Calculated properties

SCAN+rVV10 gives a neutral Nb vacancy defect (Vac(Nb)) (site 4 of 5) in ordered Ta0.125Nb0.875P (Amm2) (32-atom supercell, elemental reference states) (remark: doubtful: it includes the strain energy of another functional's geometry) an energy of formation of 4.84 eV.

HSE06 gives Pd on the Si site (Pd(Si)) in K2NiF4-type dicalcium silicate (site fraction 1/5) a theoretical largest energy gap near the Fermi level of 3.512 eV and a theoretical E_LUMO − E_HOMO of 3.512 eV.

PBEsol gives the (110) surface of half-Heusler NiMnSb (F-43m) (4.1 Å film) an electron work function of 4.45 eV.

r2SCAN predicts that Ti on the Nb site (Ti(Nb)) in Nb2Pt9Au (P4/mmm) (site fraction 1/8) has a cell parameter a of 3.977 Å, a unit-cell edge length c of 11.89 Å, an average distance from the dopant site to its 12 nearest neighbors of 2.782 Å and a volume change per atom of -0.335 %.

PET-OMat-S (machine-learned potential) predicts that Pt5NiGeSi2 (Amm2) has a cell volume per atom of 14.8 Å³ per atom.

HSE06 gives P on the As site (P(As)) in Sc3AsS2 (P-3m1) (site fraction 1/4) a ΔE_sub of -0.38 eV.

PET-OMat-S (machine-learned potential) gives Pb on the Sn site (Pb(Sn)) in stannite copper manganese tin selenide (I-42m) (site fraction 1/4) a ΔE_sub of 0.37 eV.

rev-vdW-DF2 gives a (100)-oriented PtPb2 surface (I4/mcm) (10.5 Å thick layer) a density of states within about 0.2 eV of the Fermi energy of 0.643 states/eV per atom.

r2SCAN predicts that Ca on the In site (Ca(In)) in InSiTe3 (P-31m) (site fraction 1/6) (remark: doubtful: it includes the strain energy of another functional's geometry) has a ΔE_sub of -1.93 eV.

PET-OMAD-S (machine-learned potential) gives Sc2Pd4ZnIn (R-3m) a cell volume per atom of 16.2 Å³ per atom.

MACE-MPA-0 (machine-learned potential) predicts that Ag3Zn3Al2 (C2/m) (remark: without LO-TO splitting) has a highest-frequency Γ mode without LO–TO splitting of 243 cm^-1.

SCAN+rVV10 predicts that Al on the Ge site (Al(Ge)) in a sheet of germanium monoxide (doped with 25% aluminum) (remark: doubtful) has an ionization potential (IP) of 4.18 eV.

HISS predicts that Mg3VRh4 (P4/mmm) has a density of states within about 0.2 eV of the Fermi energy of 0.280 states/eV per atom, a spin polarization ratio near the Fermi energy of -5.44 % and a largest atomic spin magnetic moment of 1.604 Bohr magnetons.

As measured, Sr3Ti2O7 (I4/mmm) has a band gap of 3.2 eV (layered perovskite). GW (G0W0 from HSE06) gives n = 2 Ruddlesden–Popper Sr3Ti2O7 a theoretical largest energy gap near the Fermi level of 3.776 eV and a theoretical E_LUMO − E_HOMO of 3.776 eV.

PBEsol predicts that a (101)-oriented Rh5Cu surface (P4/mmm) (7.8 Å thick layer) has a surface energy per unit area of 2.65 J m⁻².

HSE06 gives a neutral Sb antisite on the P site (Sb(P)) in Al5PAs2Sb2 (R3m) (supercell size: 70 atoms) a theoretical largest energy gap near the Fermi level of 1.268 eV and a theoretical E_LUMO − E_HOMO of 1.268 eV.